Computed values

* Sn2NbSe6 (space group C2/m): HISS computed band gap 0.0 eV
* Sn2GeSSe5 (space group Cm): r2SCAN+D3(BJ) volume 25 Å³/atom
* Fe2PdNi5 (space group I4/mmm): r2SCAN meta-GGA magnetic moment 1.3 μB/atom
* PtCaGe (space group P-62m), (10-10) facet, 18.2 Å slab: HSE06 hybrid DFT work function 2.8 eV